{"formula": "(101)-oriented alpha-cristobalite SiO2 with 4.9 Q3 Si-OH surface sites per nm²", "case": "band of the O-H stretch of hydrogen-bonded OH bonded to Si (the highest in wavenumber of 4 such; one mode per cell) at the reacting site before the step Si-O-H* + HfCl4 → Si-O-HfCl3* + HCl (earlier: SiCl4 binds at O-H and loses Cl as HCl, then H2O replaces the grafted group's Cl with OH, releasing HCl (three times)), 1.6 nm² cell", "xc": "r²SCAN+rVV10", "remark": "such values missed their lab check in r2SCAN+rVV10; rough for a hydrogen-bonded group", "anharmonic wavenumber ν̃_anh (Morse approximation) [cm-1]": 3450}